InGaZnO4 in a low-density amorphous state at 4.75 g/cm³, O atom (bonded to 2 In and 1 Zn; 3.52 Å from the defect) at an O vacancy holding one H (charge -1; as H on metal; the missing O was bonded to 1 In, 1 Ga and 1 Zn; nearest metals In at 1.7 Å, Zn at 1.8 Å, Ga at 2.3 Å, In at 3.7 Å and In at 4.2 Å)
functional: LAK on r²SCAN geometries
remark: such values missed their lab check; a learned potential made the glass; metals trap two of the electrons, and in HSE06 such forms are almost never as stable as charge +1
quadrupole coupling C_Q of ¹⁷O: 4.57 MHz

monoclinic HfO2 in P21/c, #14, baddeleyite structure, axes a < b < c, β = 100°, in tension along [10-1], other stresses relaxed
functional: r2SCAN meta-GGA
remark: on a coarse k-mesh that may miss the band edges
band gap (at r2SCAN's highest stress): 4.43 eV

WCl5(ads) on bare α-phase Al2O3(0001), coverage 0.73 per nm², intact
functional: RPBE-D3//r²SCAN+rVV10
remark: not checked against measurements; at best metastable, as a reacted form is lower in r2SCAN+rVV10; a bond of the surface opens
adsorption energy (negative if bound): -3.07 eV

N on O's site in a stack of orthorhombic Hf0.5Zr0.5O2 between W(001) electrodes, 9.0 Å from the electrode's outer plane at interface 2, in the orthorhombic Hf0.5Zr0.5O2, at a site bonded to 1 Hf + 2 Zr, 7.5×10¹³ per cm²
functional: r2SCAN meta-GGA
remark: one site in one model; includes a wider rearrangement of the stack; not checked against measurements
formation energy at the electrode's Fermi level (against N2 molecules and O2 molecules): 3.48 eV

cubic Ag in Fm-3m, #225, (111) cleavage through a layer of substitutional Ge on Ag sites, 3.42 Ge per nm² or 1 per 4 primitive cells of the plane, neutral cell, cut between atomic planes 2.37 Å apart, with Ge on the relaxed surface after cleaving
functional: r2SCAN meta-GGA
Bader charge of Ge: -0.05 e
shortest Ge-Ag distance: 2.878 Å
height of Ge above the outermost host atom: -0.02 Å

rutile-phase TiO2 doped substitutionally with 1 Al in place of Ti and interstitially with 1 H per 8 formula units, lowest arrangement found, (001) film at +2% biaxial strain, space group P1, the ideal rutile cell's axes a ≤ b, single domain at 0 K and fixed strain
functional: r²SCAN+rVV10 with PBEsol's Born charges and ε∞
remark: this method missed its lab check; undoped rutile TiO2 comes out much too soft
lowest principal static permittivity: 66.3
middle principal static permittivity: 98.9
highest principal static permittivity: 149

Li2AuSn in F-43m, r2SCAN structure
functional: HSE06 + Boltzmann transport with a constant relaxation time
remark: the same calculation in r2SCAN missed its lab check on Hall coefficients for a constant mean free path
ordinary weak-field Hall coefficient at 295 K (negative if electron-like): 2.18 ×10⁻¹⁰ m³/C

4H-SiC in P63mc, #186, Si-on-C antisite defect next to interstitial O (Si_C–O_i), 4H polytype, charge 0, C1 symmetry, atom: the defect's O, with 3 Si as neighbours
functional: r2SCAN meta-GGA
remark: the structure changed as it relaxed
on-site force constant (stiffest axis, with all other atoms held): 68.1 eV/Å²
on-site force constant (middle axis, with all other atoms held): 16.9 eV/Å²
on-site force constant (softest axis, with all other atoms held): 1.84 eV/Å²

a-In–Ga–Zn–O with cation ratio In:Ga:Zn = 10:1:1, In atom (bonded to 6 O; 3.35 Å from the defect) at interstitial H (charge +1; as a hydroxyl; nearest metals In at 2.6 Å, In at 2.6 Å, Ga at 2.7 Å, In at 3.1 Å and Zn at 3.2 Å)
functional: LAK on r²SCAN geometries
remark: such values missed their lab check, which had only other elements; a learned potential made the glass
quadrupole coupling C_Q of ¹¹⁵In: 160 MHz

AlN(10-10) (clean surface), C atom (in C2H6N; bonded to 3 H and N; one of 2 alike) of reacted SiH(NMe2)3 (split into C4H13N2Si (on Al and N) and C2H6N (on Al)), coverage 1.08 per nm²
functional: r²SCAN+rVV10
remark: other products may be lower
bond length C-H: 1.10 Å
bond length C-N: 1.45 Å
height above the adsorbate-free surface's top heavy atom: 2.5 Å

initially bare MgO(100) surface at HBr coverage of 0.7 nm⁻², 1.41 nm² cell
functional: r²SCAN+rVV10
remark: from a provisional projection
mean H-O ICOHP (added H bonded to 1 O): -8.67 eV
mean H-O bond order ICOBI (added H bonded to 1 O): 0.67

an antiparallel bilayer of ZrSe2 sliding from AbC AcB to AbC BaC stacking, under a vertical pressure of 1 GPa, sites lettered from the bottom, anions in capitals
functional: HSE06-D3(BJ) on r²SCAN+rVV10 geometries
remark: not checked against measurements
change in the electrostatic potential step (vacuum above minus below): -128.5 mV
switchable 2D polarization (half the magnitude of the change in the vertical dipole per area): 0.569 pC/m

gaseous HfCl2(OEt)⁺, singlet, cation of: dichloro(ethoxo)hafnium
functional: ωB97X-D3(BJ)
Hirshfeld charge on the Hf atom: 1.13 e
Hirshfeld charge on each Cl atom: -0.08 e
Hirshfeld charge on the ethoxo ligand: 0.03 e

hcp Ru in P63/mmc, Nb on Ru's site next to a vacancy of Ru, in the lowest form on its migration path
functional: RPBE
remark: a rival form or path lies close; the same calculation in PBEsol missed its lab check
lowest principal value of the elastic dipole (positive if it expands the crystal): -2.7 eV
middle principal value of the elastic dipole (positive if it expands the crystal): -0.9 eV
highest principal value of the elastic dipole (positive if it expands the crystal): 2.5 eV

beta-Ga2O3 in C2/m, #12, substitutional As on the Ga site (AsGa), octahedral Ga site, charge +2
functional: GGA-PBEsol
on-site force constant of As (softest direction): 26.9 eV/Å²
on-site force constant of As (intermediate direction): 30.6 eV/Å²
on-site force constant of As (stiffest direction): 32.9 eV/Å²

MoO2Br2 + N2H4 → MoO2(NH2NH)Br + HBr (gas-phase protonolysis)
functional: ωB97X-D3(BJ)
transition-state entropy at 298 K and 1 bar (relative to the separated reactants, singlet path, step 1 of 2): -182.2 J/(mol K)
zero-point contribution to the transition-state enthalpy (relative to the separated reactants, singlet path, step 1 of 2): 2.4 kJ/mol